DFT results

## Au3 Ga2 Pd3 (space group P-62m)
BEEF-vdW results
density of states within about 0.2 eV of the Fermi level: 0.449 states/eV per atom

## C2 Se1 Sn1 V4 (space group P-6m2), (11-20)-oriented surface, 7.7 Å film
rev-vdW-DF2 results
density of states within about 0.2 eV of the Fermi level: 0.814 states/eV per atom

## NbWS3Se (space group Pm), sheet, 2 layers
r²SCAN+rVV10 results
density of states within about 0.2 eV of the Fermi level: 0.403 states/eV per atom

## Au1 Ru2 Y3 (space group P4/mmm), (110)-oriented surface, 4.8 Å film
HISS results
remark: doubtful
density of states within about 0.2 eV of the Fermi level: 0.486 states/eV per atom

## Co2 Ni5 Pd2 (space group C2/m)
r2SCAN results
density of states within about 0.2 eV of the Fermi level: 0.892 states/eV per atom
spin polarisation near the Fermi level: -72.12 %
largest spin moment on one atom: 2.088 μB

## Ag2 In1 Sr2 (space group P4/mbm), (100)-oriented surface, 8.1 Å film
HSE06 results
remark: doubtful
density of states within about 0.2 eV of the Fermi level: 0.523 states/eV per atom

## Sc4TiAs5, (100) film, about 8 Å thick ({310} on the underlying cubic axes), with Mg for the outermost Sc
HSE06 results
density of states within about 0.2 eV of the Fermi level: 0.067 states/eV per atom

## Mo1 Ta1 W2 (space group Imm2), (010)-oriented surface, 9.0 Å film
r2SCAN results
remark: doubtful
density of states within about 0.2 eV of the Fermi level: 0.582 states/eV per atom

## Pt1 Rh4 Ti5 (space group P4/mmm), (110)-oriented surface, 6.1 Å film
r2SCAN results
density of states within about 0.2 eV of the Fermi level: 0.864 states/eV per atom

## Cu4 Si2 Y3 (space group C2/m), (001)-oriented surface, 23.0 Å film
HISS results
remark: doubtful: the cells may differ in a second way, such as a distortion that only some of them made, so their differences needn't come from the stated change
density of states within about 0.2 eV of the Fermi level: 0.330 states/eV per atom

## MgZrN2, (001) film, about 11 Å thick ({11-20} on the underlying hexagonal axes), with Cu for the outermost Mg
SCAN+rVV10 results
density of states within about 0.2 eV of the Fermi level: 0.057 states/eV per atom

## Ir1 Y5 Zn4 (space group P4/mmm), (110)-oriented surface, 9.9 Å film
r2SCAN results
density of states within about 0.2 eV of the Fermi level: 0.752 states/eV per atom

## Ag2 Ca1 Ga2 (space group P4/nmm), (100)-oriented surface, 8.6 Å film
PBEsol results
remark: doubtful
density of states within about 0.2 eV of the Fermi level: 0.531 states/eV per atom

## Ta2Nb2Ru (space group I4/mmm), (110) surface, 9.0 Å film
HSE06 results
density of states within about 0.2 eV of the Fermi level: 0.747 states/eV per atom

## Pd1 Pt1 Sc2 (space group Fm-3m)
MS-PBEl results
density of states within about 0.2 eV of the Fermi level: 0.579 states/eV per atom
mean Fermi velocity: 6.539 10⁵ m/s

## Hf1 N1 Ti2 (space group Cmmm), (100)-oriented surface, 6.8 Å film
r²SCAN+SOC results
density of states within about 0.2 eV of the Fermi level: 1.008 states/eV per atom

## Ag4 Au4 Sn1 (space group I4/mmm), (110)-oriented surface, 18.9 Å film
HSE12s results
remark: doubtful
density of states within about 0.2 eV of the Fermi level: 0.239 states/eV per atom

## Hf2Nb2C3 (space group C2/m)
r2SCAN results
density of states within about 0.2 eV of the Fermi level: 0.297 states/eV per atom

## Au1 La1 Pt1 Si2, (100) slab, about 11 Å thick (on the ordered crystal's own axes), with Cu for the outermost Au
r2SCAN results
density of states within about 0.2 eV of the Fermi level: 0.482 states/eV per atom

## Co1 Ge1 Sc1 (space group P-62m), (10-10)-oriented surface, 5.5 Å film
HSE12s results
density of states within about 0.2 eV of the Fermi level: 0.455 states/eV per atom
spin polarisation near the Fermi level: -16.67 %
largest spin moment on one atom: 1.987 μB

## FePt2Ni, (100) film, about 9 Å thick, with Ru for the outermost Fe
HLE17 results
density of states within about 0.2 eV of the Fermi level: 0.902 states/eV per atom
spin polarisation near the Fermi level: -62.30 %
largest spin moment on one atom: 3.284 μB

## Ag5 Ga6 Mg1 (space group C2/m), (010)-oriented surface, 13.2 Å film
r2SCAN results
density of states within about 0.2 eV of the Fermi level: 0.340 states/eV per atom

## Co2 Cu1 Pt2 (space group Imm2), (110)-oriented surface, 6.4 Å film
SOGGA results
density of states within about 0.2 eV of the Fermi level: 1.061 states/eV per atom
spin polarisation near the Fermi level: -62.26 %
largest spin moment on one atom: 1.894 μB

## Sc3CuAl2, (101) film, about 12 Å thick ({310} on the underlying cubic axes)
HSEsol results
density of states within about 0.2 eV of the Fermi level: 0.389 states/eV per atom